Relaxed structures from a DFT study of interstitial O near the interface of amorphous Al2O3 on bixbyite In2O3(001)

They can include metastable forms and reference structures, such as a clean host or a free molecule. Learned potentials proposed many of the starting structures, and made any amorphous part.

A periodic cell (Al44In48O139, charge -1, net moment 1 μB), relaxed in r2SCAN:
231
Lattice="10.1571 0 0 0 10.1571 0 0 0 26.5713" pbc="T T T"
O 9.554 3.245 0.009
O 6.388 3.964 0.216
O 1.908 4.514 0.282
O 3.834 9.502 0.373
In 2.635 7.789 0.972
In 7.84 2.689 1.12
In 0.032 4.992 1.072
In 7.573 7.791 1.149
In 0.19 9.881 1.065
In 5.261 0.585 1.256
In 2.652 2.796 1.254
In 5.349 5.419 1.327
O 9.278 1.263 2.11
O 1.158 6.454 2.146
O 6.273 9.11 2.152
O 4.147 4.041 2.264
O 3.98 6.799 2.362
O 1.682 9.191 2.433
O 8.703 4.152 2.487
O 9.044 8.685 2.482
O 3.628 1.347 2.564
O 6.473 1.739 2.636
O 6.787 6.366 2.559
O 1.333 3.648 2.708
In 7.794 0.127 3.341
In 2.62 5.254 3.329
In 9.942 2.683 3.694
In 0.445 7.777 3.659
In 5.492 7.766 3.689
In 4.881 2.679 3.778
In 2.636 0.157 4.008
In 7.768 5.228 4.08
O 1.317 1.703 4.845
O 6.415 3.675 4.835
O 9.082 6.814 4.816
O 3.975 8.726 4.776
O 8.714 1.27 4.881
O 3.625 4.14 4.93
O 1.698 6.362 4.889
O 6.765 9.188 4.873
O 1.224 9.108 5.227
O 4.072 1.331 5.295
O 9.177 4.03 5.275
O 6.291 6.434 5.259
In 0.127 0.49 6.237
In 2.658 2.7 6.241
In 7.749 2.687 6.246
In 0.134 5.582 6.235
In 2.645 7.771 6.232
In 7.729 7.771 6.23
In 5.201 9.959 6.229
In 5.194 4.889 6.259
O 6.316 1.35 7.194
O 1.24 4.038 7.211
O 4.071 6.431 7.207
O 9.162 9.107 7.191
O 1.698 1.265 7.592
O 9.092 1.712 7.649
O 6.774 4.113 7.566
O 8.706 6.346 7.562
O 6.385 8.74 7.64
O 3.618 9.193 7.558
O 4.003 3.65 7.69
O 1.313 6.806 7.659
In 7.736 0.147 8.423
In 2.659 5.229 8.449
In 0.483 2.679 8.776
In 5.549 2.684 8.797
In 4.843 7.775 8.77
In 9.926 7.768 8.783
In 2.656 0.143 9.125
In 7.753 5.223 9.107
O 6.401 6.807 9.841
O 4 1.697 9.93
O 9.094 3.633 9.864
O 1.313 8.735 9.899
O 6.77 1.252 9.951
O 1.697 4.098 9.98
O 3.615 6.366 9.971
O 8.702 9.189 9.956
O 6.36 4.037 10.31
O 9.175 6.409 10.334
O 4.079 9.128 10.331
O 1.228 1.333 10.366
In 7.774 2.669 11.296
In 0.121 4.847 11.302
In 5.241 5.583 11.29
In 2.668 7.801 11.322
In 7.709 7.765 11.305
In 0.107 9.961 11.344
In 5.184 0.499 11.356
In 2.669 2.643 11.351
O 4.126 4.001 12.134
O 1.211 6.404 12.324
O 6.267 9.097 12.28
O 9.153 1.321 12.391
O 6.412 1.772 12.643
O 8.745 4.081 12.622
O 6.796 6.326 12.606
O 1.342 3.614 12.73
O 4.03 6.852 12.683
O 9.08 8.72 12.669
O 1.676 9.159 12.677
O 3.619 1.264 12.843
In 2.716 5.238 13.346
In 7.651 0.058 13.509
In 0.38 7.683 13.836
In 4.919 2.7 13.869
In 9.997 2.679 13.916
In 5.502 7.702 13.978
In 7.882 5.272 14.146
In 2.578 0.024 14.313
O 3.805 4.217 14.757
O 8.905 6.925 14.917
O 6.708 3.546 15.033
O 6.972 8.87 14.98
O 1.074 1.379 15.063
O 4.162 8.996 15.063
O 8.687 1.075 15.201
O 5.828 1.175 15.184
O 2.166 6.306 15.171
O 9.361 4.124 15.304
O 6.142 6.129 15.27
O 1.098 8.885 15.425
Al 7.263 1.991 15.748
Al 4.818 0.099 16.143
Al 10.125 0.108 16.114
Al 7.934 7.92 16.082
O 3.37 1.144 16.244
Al 3.09 4.931 16.231
Al 6.114 4.72 16.279
O 1.63 3.875 16.352
Al 1.746 7.311 16.618
Al 1.93 2.09 16.684
Al 0.06 4.759 16.702
O 9.126 8.974 16.949
O 4.655 4.109 17.058
O 0.218 6.484 17.17
O 7.541 4.812 17.341
O 0.649 1.069 17.496
O 7.302 2.079 17.482
O 7.056 7.424 17.55
O 2.92 6.153 17.558
O 5.645 9.914 17.657
O 1.533 8.525 17.945
O 9.85 3.892 18.27
Al 9.937 8.009 18.329
O 2.468 2.78 18.414
Al 4.165 3.282 18.52
Al 8.109 3.365 18.471
Al 6.566 0.941 18.721
Al 7.455 6.008 18.716
Al 5.975 8.339 18.712
O 4.211 8.005 18.985
Al 0.865 0.734 19.229
O 5.082 1.957 19.322
Al 1.149 3.611 19.334
Al 3.363 6.246 19.336
Al 2.656 8.743 19.29
O 8.972 6.847 19.434
O 4.223 4.629 19.597
O 9.891 9.524 19.559
O 2.567 0.305 19.703
O 7.229 4.305 19.674
O 6.979 9.609 19.666
O 6.28 6.812 19.752
O 7.851 1.905 19.854
O 0.402 2.199 20.156
O 2.062 7.362 20.192
O 1.876 4.905 20.256
Al 8.481 9.76 20.625
Al 4.002 1.128 20.76
Al 6.544 2.971 20.823
Al 8.802 6.754 21.219
Al 5.921 6.116 21.32
O 4.056 6.329 21.305
Al 9.229 2.375 21.432
Al 3.731 4.358 21.365
O 3.148 2.572 21.499
O 5.605 1.485 21.648
Al 1.792 6.242 21.624
O 5.527 4.273 21.779
O 8.356 8.394 21.754
O 3.768 9.668 21.812
O 9.172 0.653 21.936
O 7.553 5.783 21.951
O 0.053 6.131 22.029
O 7.765 3.058 22.115
O 5.836 7.816 22.18
Al 4.016 7.892 22.309
O 0.131 3.449 22.454
O 2.533 4.729 22.712
Al 1.826 2.965 22.77
O 2.336 7.522 22.835
O 1.486 1.081 22.95
Al 7.194 8.411 23.12
Al 2.935 0.129 23.215
Al 6.999 4.297 23.163
Al 10.144 0.195 23.358
Al 5.767 1.298 23.384
Al 9.978 5 23.404
O 6.955 10.099 23.854
O 4.682 7.82 24.009
O 0.091 8.707 23.984
O 4.161 1.005 24.126
O 6.165 2.823 24.171
O 6.108 5.523 24.16
O 8.459 4.745 24.253
O 7.938 7.516 24.432
Al 1.741 7.789 24.525
O 1.597 3.241 24.579
O 0.835 5.956 24.59
O 2.488 9.445 24.66
O 9.452 1.141 24.752
Al 4.766 6.325 25.029
Al 2.284 4.924 25.176
Al 7.492 5.953 25.221
Al 7.895 0.399 25.332
O 4.089 4.601 25.352
Al 9.444 7.883 25.404
Al 0.44 2.312 25.558
Al 5.236 3.255 25.607
O 3.035 6.806 25.567
Al 3.231 0.513 25.759
O 8.579 9.232 26.326
O 6.028 6.715 26.364
O 0.851 8.176 26.352
O 1.562 1.229 26.527
O 6.886 1.193 26.482
O 4.176 2.022 26.461
O 8.779 6.432 26.537

A periodic cell (Al44In48O139), relaxed in r2SCAN:
231
Lattice="10.1571 0 0 0 10.1571 0 0 0 26.5713" pbc="T T T"
O 9.572 3.25 0.001
O 6.43 3.991 0.185
O 1.93 4.512 0.286
O 3.864 9.466 0.377
In 2.656 7.769 0.975
In 7.86 2.706 1.141
In 0.059 4.98 1.095
In 0.212 9.859 1.09
In 7.596 7.772 1.163
In 5.277 0.576 1.269
In 2.686 2.793 1.264
In 5.36 5.425 1.313
O 9.302 1.262 2.111
O 6.3 9.104 2.149
O 1.182 6.449 2.155
O 4.177 4.037 2.258
O 3.999 6.795 2.356
O 1.71 9.18 2.436
O 8.724 4.153 2.498
O 9.066 8.678 2.491
O 3.653 1.343 2.568
O 6.492 1.743 2.644
O 6.796 6.358 2.554
O 1.354 3.648 2.704
In 7.817 0.133 3.344
In 2.642 5.254 3.337
In 9.964 2.687 3.703
In 0.47 7.776 3.671
In 5.508 7.772 3.69
In 4.906 2.684 3.786
In 2.653 0.164 4.014
In 7.786 5.238 4.087
O 1.339 1.714 4.848
O 6.434 3.69 4.84
O 9.099 6.823 4.82
O 3.994 8.736 4.774
O 8.733 1.282 4.885
O 3.647 4.151 4.928
O 1.721 6.37 4.896
O 6.78 9.202 4.87
O 1.241 9.121 5.23
O 4.088 1.345 5.298
O 9.2 4.043 5.279
O 6.31 6.45 5.257
In 0.146 0.508 6.242
In 2.676 2.717 6.244
In 7.768 2.707 6.248
In 0.151 5.599 6.241
In 2.664 7.789 6.234
In 7.747 7.792 6.229
In 5.221 9.977 6.226
In 5.212 4.91 6.258
O 6.33 1.375 7.194
O 1.261 4.061 7.218
O 4.092 6.453 7.21
O 9.176 9.131 7.189
O 1.711 1.292 7.595
O 6.793 4.139 7.57
O 8.725 6.373 7.565
O 6.404 8.764 7.639
O 3.635 9.219 7.556
O 9.11 1.74 7.656
O 4.018 3.675 7.689
O 1.331 6.829 7.663
In 7.748 0.178 8.418
In 2.678 5.256 8.449
In 0.496 2.715 8.778
In 5.567 2.717 8.791
In 4.858 7.806 8.766
In 9.944 7.799 8.775
In 2.675 0.179 9.119
In 7.766 5.261 9.105
O 6.415 6.841 9.844
O 4.012 1.745 9.936
O 9.113 3.68 9.873
O 1.326 8.773 9.894
O 8.719 9.229 9.947
O 6.788 1.295 9.953
O 1.711 4.14 9.993
O 3.631 6.396 9.974
O 6.367 4.079 10.314
O 9.191 6.451 10.341
O 4.087 9.166 10.326
O 1.25 1.379 10.367
In 5.191 0.546 11.337
In 7.784 2.727 11.287
In 0.138 4.895 11.309
In 5.25 5.623 11.289
In 2.679 7.836 11.309
In 7.724 7.81 11.29
In 0.119 10.012 11.315
In 2.68 2.694 11.356
O 4.141 4.046 12.168
O 6.281 9.148 12.241
O 1.233 6.445 12.343
O 9.176 1.387 12.378
O 6.423 1.83 12.644
O 8.751 4.135 12.642
O 6.803 6.383 12.612
O 4.032 6.893 12.687
O 9.094 8.785 12.651
O 1.685 9.207 12.663
O 3.629 1.315 12.847
O 1.358 3.666 12.755
In 7.672 0.149 13.438
In 2.738 5.284 13.377
In 0.4 7.756 13.804
In 4.928 2.748 13.868
In 9.99 2.747 13.921
In 5.514 7.762 13.941
In 7.874 5.33 14.154
In 2.575 0.076 14.285
O 3.83 4.261 14.807
O 8.916 7.005 14.878
O 6.978 8.983 14.893
O 4.163 9.048 15.021
O 1.077 1.437 15.067
O 6.729 3.585 15.087
O 8.691 1.147 15.201
O 5.812 1.251 15.213
O 2.172 6.315 15.227
O 9.352 4.194 15.333
O 6.104 6.16 15.256
O 1.119 8.929 15.431
Al 7.262 2.016 15.792
Al 8.004 8.101 15.955
Al 4.788 0.148 16.104
Al 10.151 0.201 16.084
O 3.356 1.184 16.256
Al 6.038 4.753 16.257
Al 3.081 4.952 16.278
O 1.619 3.901 16.406
Al 1.725 7.339 16.641
Al 1.933 2.122 16.707
Al 0.077 4.809 16.711
O 9.155 9.083 16.915
O 4.644 4.098 17.114
O 0.166 6.54 17.173
O 7.47 4.896 17.39
O 7.058 7.631 17.357
O 0.643 1.121 17.511
O 7.322 2.078 17.558
O 2.893 6.154 17.623
O 5.58 9.92 17.608
O 1.516 8.541 17.986
O 9.78 3.972 18.305
Al 9.921 8.147 18.326
Al 8.018 3.495 18.41
Al 7.594 6.346 18.387
O 2.466 2.801 18.459
Al 4.19 3.217 18.562
Al 5.873 8.325 18.603
Al 6.535 0.837 18.726
O 4.166 8.02 19.024
Al 0.802 0.759 19.246
Al 1.111 3.62 19.338
Al 2.616 8.752 19.345
O 5.042 1.841 19.395
Al 3.349 6.232 19.396
O 6.234 6.626 19.419
O 8.945 6.951 19.391
O 4.314 4.588 19.646
O 6.877 9.431 19.602
O 9.811 9.57 19.56
O 2.491 0.313 19.729
O 6.947 3.922 19.718
O 7.761 1.481 20.042
O 0.322 2.231 20.162
O 1.901 4.909 20.234
O 2.086 7.359 20.274
Al 5.964 5.328 20.587
Al 8.341 9.873 20.602
Al 3.931 1.044 20.788
Al 6.497 2.585 20.918
O 4.203 6.245 21.227
Al 8.632 6.757 21.18
Al 3.698 4.298 21.424
O 3.113 2.523 21.513
Al 9.264 2.307 21.552
Al 1.668 6.187 21.625
O 5.543 1.247 21.744
O 7.356 5.687 21.698
O 8.175 8.402 21.71
O 5.461 3.982 21.789
O 3.677 9.549 21.766
O 9.225 0.581 22.009
O 10.07 6.094 21.981
O 7.753 2.966 22.126
Al 3.932 7.761 22.145
O 0.146 3.406 22.521
O 2.488 4.703 22.702
O 5.705 7.924 22.697
Al 1.838 2.898 22.823
O 2.32 7.405 22.831
O 1.533 1.025 22.979
Al 6.92 4.285 23.08
Al 2.955 0.016 23.236
Al 7.297 8.472 23.231
Al 0.042 0.14 23.415
Al 9.943 4.975 23.403
Al 5.768 1.22 23.483
O 4.737 7.819 23.847
O 0.084 8.633 23.984
O 7.024 10.107 23.954
O 6.095 5.497 24.125
O 4.171 0.88 24.164
O 6.142 2.781 24.177
O 8.404 4.73 24.168
O 7.975 7.452 24.449
Al 1.737 7.724 24.531
O 1.664 3.185 24.614
O 0.825 5.901 24.574
O 2.459 9.381 24.685
O 9.522 1.105 24.803
Al 4.776 6.288 24.987
Al 2.301 4.893 25.177
Al 7.47 5.887 25.224
O 4.1 4.573 25.343
Al 7.966 0.41 25.409
Al 9.462 7.817 25.439
O 3.072 6.784 25.495
Al 0.486 2.294 25.602
Al 5.253 3.243 25.619
Al 3.23 0.468 25.779
O 6.016 6.71 26.323
O 8.615 9.194 26.345
O 0.871 8.104 26.357
O 6.925 1.198 26.521
O 4.199 1.998 26.46
O 8.774 6.379 26.548
O 1.593 1.197 26.562

A periodic cell (Al44In48O139, charge +2), relaxed in HSE06:
231
Lattice="10.1571 0 0 0 10.1571 0 0 0 26.5713" pbc="T T T"
O 2.115 4.456 0.002
O 8.876 6.318 0.027
O 6.756 4.138 0.065
O 3.898 9.444 0.382
In 0.281 4.942 1.019
In 2.631 7.846 1.133
In 0.21 9.851 1.093
In 8.002 2.74 1.217
In 2.806 2.828 1.172
In 5.354 5.492 1.239
In 7.698 7.747 1.243
In 5.26 0.546 1.345
O 9.338 1.261 2.092
O 1.263 6.451 2.145
O 6.366 9.114 2.143
O 4.292 4.042 2.169
O 4.059 6.811 2.423
O 8.868 4.184 2.5
O 6.821 6.333 2.523
O 9.133 8.691 2.494
O 1.702 9.227 2.452
O 3.679 1.377 2.567
O 6.542 1.762 2.588
O 1.453 3.683 2.572
In 7.864 0.162 3.374
In 2.725 5.272 3.359
In 10.066 2.746 3.709
In 0.515 7.777 3.713
In 5.561 7.78 3.723
In 4.965 2.717 3.781
In 2.702 0.209 4.049
In 7.848 5.25 4.077
O 1.403 1.769 4.837
O 6.499 3.709 4.817
O 9.137 6.84 4.813
O 4.038 8.775 4.766
O 8.81 1.329 4.853
O 3.716 4.164 4.889
O 1.764 6.393 4.886
O 6.828 9.219 4.859
O 6.374 6.464 5.242
O 1.293 9.16 5.219
O 4.147 1.38 5.283
O 9.265 4.072 5.267
In 0.194 0.542 6.248
In 7.825 2.737 6.249
In 2.713 7.818 6.245
In 7.793 7.813 6.244
In 5.265 10.008 6.238
In 2.739 2.745 6.263
In 5.273 4.94 6.264
In 0.194 5.621 6.263
O 6.387 1.403 7.173
O 1.321 4.088 7.218
O 4.136 6.477 7.196
O 9.22 9.159 7.173
O 3.679 9.248 7.549
O 1.757 1.322 7.583
O 9.163 1.767 7.638
O 6.844 4.164 7.557
O 8.771 6.397 7.561
O 6.442 8.792 7.624
O 4.076 3.711 7.668
O 1.373 6.856 7.651
In 7.793 0.206 8.411
In 2.723 5.284 8.455
In 0.535 2.746 8.783
In 5.613 2.743 8.787
In 4.897 7.835 8.767
In 9.985 7.825 8.778
In 2.708 0.208 9.121
In 7.805 5.286 9.109
O 6.448 6.859 9.826
O 6.828 1.33 9.926
O 4.046 1.781 9.934
O 9.151 3.709 9.874
O 1.36 8.804 9.887
O 8.758 9.249 9.928
O 1.744 4.169 9.996
O 3.671 6.427 9.966
O 6.396 4.105 10.305
O 9.229 6.473 10.33
O 4.11 9.194 10.314
O 1.283 1.407 10.355
In 5.226 0.572 11.312
In 7.822 2.756 11.281
In 0.177 4.928 11.319
In 5.281 5.648 11.285
In 7.752 7.827 11.274
In 2.702 7.865 11.304
In 0.142 10.041 11.303
In 2.702 2.727 11.36
O 4.155 4.089 12.204
O 6.313 9.177 12.204
O 9.207 1.415 12.374
O 1.268 6.473 12.352
O 6.447 1.844 12.604
O 8.799 4.161 12.643
O 6.827 6.399 12.588
O 9.11 8.812 12.629
O 4.047 6.922 12.678
O 1.688 9.232 12.655
O 3.633 1.364 12.848
O 1.412 3.704 12.794
In 7.697 0.171 13.412
In 2.777 5.332 13.416
In 4.954 2.787 13.81
In 0.392 7.779 13.783
In 10.015 2.769 13.918
In 5.527 7.805 13.899
In 7.898 5.342 14.153
In 2.549 0.11 14.267
O 4.049 4.465 14.88
O 8.934 7.007 14.872
O 6.972 9.012 14.851
O 6.718 3.618 15.012
O 4.159 9.118 14.967
O 1.048 1.427 15.087
O 8.668 1.149 15.192
O 5.793 1.328 15.178
O 6.19 6.251 15.243
O 2.095 6.279 15.256
O 9.345 4.162 15.365
O 1.101 8.913 15.437
Al 7.26 2.063 15.762
Al 7.931 8.06 15.909
Al 4.76 0.23 16.036
Al 10.104 0.172 16.082
Al 5.851 4.759 16.087
O 3.327 1.228 16.274
Al 3.067 4.99 16.315
O 1.636 3.902 16.433
Al 1.669 7.356 16.644
Al 1.879 2.103 16.739
Al 0.068 4.788 16.736
O 9.084 9.04 16.889
O 4.591 4.104 17.176
O 0.148 6.509 17.243
O 7.345 4.893 17.315
O 6.959 7.668 17.345
O 0.587 1.077 17.525
O 7.307 2.107 17.538
O 5.585 10.023 17.521
O 3.006 6.266 17.595
O 1.376 8.548 18
O 9.728 3.964 18.34
Al 7.326 6.303 18.334
Al 9.775 8.08 18.298
Al 7.936 3.562 18.356
O 2.376 2.772 18.514
Al 5.801 8.476 18.452
Al 4.094 3.212 18.581
Al 6.52 0.882 18.678
O 4.141 8.223 18.966
Al 0.691 0.652 19.246
O 5.849 6.476 19.247
Al 3.776 6.406 19.28
Al 2.516 8.705 19.299
O 4.991 1.844 19.403
Al 1.016 3.534 19.419
O 8.653 6.908 19.391
O 6.778 9.439 19.557
O 9.677 9.468 19.605
O 6.856 3.939 19.698
O 4.131 4.558 19.714
O 2.382 0.229 19.788
O 7.687 1.45 20.041
O 2.157 7.197 20.121
O 0.222 2.119 20.172
O 1.72 4.651 20.598
Al 5.806 5.252 20.606
Al 8.18 9.819 20.624
Al 3.871 0.958 20.747
Al 6.392 2.538 20.85
O 4.311 6.297 21.233
Al 8.378 6.75 21.181
Al 3.512 4.169 21.441
Al 1.454 6.237 21.414
Al 9.15 2.23 21.505
O 3.015 2.367 21.506
O 5.489 1.157 21.707
O 5.333 3.876 21.784
O 7.094 5.718 21.791
O 7.829 8.355 21.771
O 3.694 9.428 21.797
O 9.872 6.09 21.892
O 9.057 0.516 22.023
O 7.68 2.992 22.018
Al 3.905 7.674 22.211
O 0.046 3.317 22.541
O 2.232 7.267 22.723
Al 1.744 2.723 22.799
O 1.424 0.846 22.943
Al 6.749 4.115 23.049
O 2.64 4.414 22.983
Al 2.896 10.101 23.202
Al 9.722 4.908 23.292
Al 6.996 8.273 23.343
Al 10.061 0.054 23.379
Al 5.686 1.097 23.43
O 5.24 7.752 23.511
O 0.004 8.549 23.945
O 6.875 9.969 24.021
O 4.084 0.845 24.144
O 6.249 2.604 24.107
O 8.157 4.681 24.116
O 5.528 5.12 24.348
O 0.692 5.729 24.421
Al 1.585 7.641 24.415
O 7.878 7.26 24.47
O 1.629 2.91 24.58
O 2.574 9.157 24.616
O 9.447 1.016 24.798
Al 2.211 4.654 24.775
O 3.064 6.437 24.909
Al 4.991 6.75 24.963
O 4.62 4.326 25.187
Al 7.879 0.382 25.393
Al 9.383 7.748 25.421
Al 7.547 5.622 25.522
Al 0.463 2.144 25.6
Al 3.234 0.376 25.748
Al 5.702 2.884 25.75
O 3.676 6.719 26.193
O 0.908 7.942 26.232
O 6.216 6.73 26.3
O 8.576 9.168 26.338
O 6.882 1.404 26.414
O 1.602 1.052 26.522
O 4.298 1.942 26.468
O 9.665 3.223 26.558

A periodic cell (Al44In48O139, charge +1, net moment 1 μB), relaxed in HSE06:
231
Lattice="10.1571 0 0 0 10.1571 0 0 0 26.5713" pbc="T T T"
O 9.602 3.18 0.011
O 2.018 4.438 0.056
O 6.545 4.033 0.18
O 3.85 9.418 0.417
In 0.188 4.933 1.006
In 2.603 7.807 1.112
In 0.182 9.864 1.116
In 7.905 2.717 1.202
In 2.752 2.804 1.2
In 5.318 5.478 1.212
In 7.667 7.716 1.205
In 5.246 0.514 1.341
O 9.288 1.252 2.121
O 1.212 6.426 2.147
O 4.219 4.044 2.199
O 6.348 9.087 2.153
O 4.021 6.793 2.423
O 8.806 4.164 2.494
O 6.785 6.32 2.529
O 9.096 8.665 2.49
O 1.668 9.199 2.458
O 3.644 1.354 2.583
O 6.495 1.725 2.627
O 1.398 3.654 2.603
In 2.681 5.247 3.344
In 7.826 0.134 3.372
In 10.012 2.719 3.697
In 0.481 7.755 3.699
In 5.531 7.755 3.706
In 4.921 2.703 3.774
In 2.668 0.185 4.046
In 7.806 5.233 4.066
O 1.36 1.744 4.843
O 6.456 3.693 4.825
O 9.106 6.821 4.818
O 4.013 8.754 4.769
O 8.766 1.302 4.87
O 3.674 4.149 4.907
O 1.733 6.372 4.887
O 6.796 9.198 4.871
O 1.26 9.136 5.226
O 4.11 1.362 5.295
O 9.224 4.054 5.267
O 6.341 6.448 5.25
In 0.161 0.525 6.242
In 7.79 2.718 6.242
In 0.164 5.603 6.25
In 2.685 7.798 6.234
In 7.762 7.795 6.238
In 5.237 9.99 6.229
In 2.703 2.728 6.255
In 5.238 4.92 6.256
O 6.355 1.385 7.182
O 1.287 4.073 7.219
O 4.108 6.461 7.2
O 9.19 9.144 7.179
O 1.726 1.307 7.588
O 9.131 1.753 7.645
O 6.814 4.148 7.561
O 8.746 6.384 7.565
O 6.417 8.778 7.631
O 3.651 9.228 7.551
O 4.043 3.695 7.677
O 1.346 6.839 7.651
In 7.765 0.193 8.409
In 2.696 5.272 8.448
In 0.509 2.731 8.776
In 5.589 2.732 8.783
In 4.872 7.821 8.762
In 9.962 7.813 8.771
In 2.688 0.195 9.114
In 7.78 5.275 9.104
O 6.426 6.852 9.834
O 6.807 1.32 9.933
O 4.027 1.766 9.932
O 9.131 3.7 9.875
O 1.339 8.792 9.887
O 8.737 9.241 9.932
O 1.721 4.159 9.991
O 3.647 6.417 9.966
O 6.379 4.098 10.306
O 9.205 6.465 10.332
O 4.093 9.186 10.316
O 1.265 1.397 10.356
In 5.207 0.567 11.315
In 2.688 2.719 11.349
In 7.801 2.749 11.279
In 0.156 4.918 11.31
In 5.263 5.643 11.283
In 7.735 7.823 11.276
In 2.689 7.856 11.301
In 0.126 10.032 11.3
O 4.141 4.08 12.18
O 6.299 9.175 12.211
O 1.251 6.465 12.348
O 9.19 1.409 12.373
O 6.43 1.847 12.611
O 8.778 4.156 12.645
O 6.812 6.399 12.599
O 9.1 8.806 12.631
O 4.036 6.915 12.68
O 1.683 9.228 12.65
O 3.626 1.356 12.844
O 1.385 3.694 12.771
In 7.683 0.172 13.411
In 2.755 5.315 13.398
In 4.939 2.787 13.821
In 0.394 7.779 13.783
In 10.004 2.769 13.916
In 5.519 7.791 13.91
In 7.89 5.344 14.153
In 2.552 0.108 14.263
O 3.955 4.385 14.84
O 8.932 7.009 14.871
O 6.975 9.003 14.85
O 6.729 3.617 15.042
O 4.164 9.115 14.973
O 1.059 1.444 15.08
O 8.676 1.154 15.19
O 5.804 1.321 15.174
O 2.115 6.297 15.244
O 6.154 6.217 15.25
O 9.359 4.181 15.359
O 1.108 8.932 15.419
Al 7.266 2.055 15.771
Al 7.967 8.088 15.91
Al 4.77 0.229 16.04
Al 10.128 0.192 16.076
Al 5.946 4.758 16.172
O 3.336 1.227 16.267
Al 3.086 4.989 16.294
O 1.643 3.917 16.438
Al 1.702 7.353 16.643
Al 1.899 2.122 16.737
Al 0.08 4.799 16.738
O 9.113 9.064 16.884
O 4.621 4.107 17.159
O 0.17 6.524 17.232
O 7.405 4.902 17.345
O 7.004 7.67 17.335
O 0.609 1.096 17.519
O 7.325 2.12 17.544
O 5.619 10.031 17.514
O 3.036 6.265 17.58
O 1.414 8.564 17.975
O 9.759 3.982 18.349
Al 9.815 8.109 18.295
Al 7.977 3.552 18.391
Al 7.392 6.327 18.351
Al 5.843 8.481 18.446
O 2.404 2.794 18.507
Al 4.122 3.228 18.585
Al 6.525 0.904 18.693
O 4.175 8.236 18.934
Al 0.721 0.683 19.246
O 5.896 6.496 19.226
Al 3.808 6.422 19.276
Al 2.554 8.73 19.275
O 5.002 1.847 19.392
Al 1.054 3.557 19.431
O 8.716 6.947 19.386
O 6.812 9.459 19.549
O 9.711 9.497 19.589
O 6.886 3.946 19.708
O 4.173 4.578 19.71
O 2.41 0.248 19.767
O 7.702 1.479 20.048
O 2.19 7.219 20.084
O 0.238 2.144 20.161
O 1.775 4.682 20.587
Al 5.856 5.288 20.613
Al 8.217 9.853 20.618
Al 3.903 0.971 20.753
Al 6.433 2.578 20.899
O 4.366 6.354 21.199
Al 8.453 6.792 21.186
Al 3.559 4.166 21.446
Al 1.516 6.271 21.396
Al 9.189 2.262 21.532
O 3.043 2.378 21.485
O 5.512 1.198 21.721
O 7.179 5.748 21.735
O 5.377 3.927 21.794
O 7.871 8.395 21.751
O 3.722 9.463 21.777
O 9.949 6.13 21.883
O 9.109 0.538 22.01
O 7.71 3.005 22.073
Al 3.964 7.712 22.204
O 0.122 3.342 22.499
O 2.297 7.288 22.694
Al 1.795 2.726 22.816
O 1.462 0.854 22.94
O 2.704 4.39 22.989
Al 6.811 4.205 23.111
Al 2.925 10.097 23.209
Al 9.859 4.929 23.289
Al 7.007 8.335 23.312
Al 10.097 0.06 23.38
Al 5.697 1.148 23.455
O 5.26 7.826 23.495
O 0.067 8.557 23.935
O 6.901 10.018 23.996
O 8.336 4.685 24.106
O 4.092 0.856 24.154
O 6.192 2.668 24.151
O 5.969 5.328 24.315
O 0.821 5.761 24.399
O 7.935 7.357 24.423
Al 1.636 7.596 24.401
O 1.61 2.917 24.59
O 2.6 9.146 24.612
O 9.447 1.023 24.777
Al 2.348 4.609 24.83
O 3.157 6.432 24.888
Al 5.075 6.706 24.91
Al 7.52 5.753 25.308
Al 7.889 0.379 25.4
O 4.152 4.137 25.41
Al 9.436 7.771 25.415
Al 0.437 2.155 25.607
Al 5.511 2.944 25.743
Al 3.215 0.351 25.768
O 3.753 6.725 26.178
O 0.95 7.909 26.218
O 6.257 6.793 26.328
O 8.627 9.176 26.34
O 6.855 1.311 26.447
O 1.559 1.039 26.53
O 4.234 1.859 26.508
O 8.865 6.317 26.528
